Calculated properties

| crystal | space group | method | proportion of the positive part of the thermal expansion coefficient α at 300 K cancelled by phonons with Grüneisen parameter γ < 0, from r2SCAN with a Hubbard U correction [%] | fully quasiharmonic direction-averaged coefficient of linear thermal expansion at 300 K (r²SCAN+U) [10⁻⁶/K] |
|---|---|---|---|---|
| Ni15Ti4O24 | P-3m1 | r2SCAN+U | 0.00 | 7.4 |